1. AlN, Vac_N–Si_Al pair, Cs geometry, charge q = -1: HSE06 at r2SCAN's lattice mean distance from Si to 3 N neighbours (for the defect's Si) 1.846 Å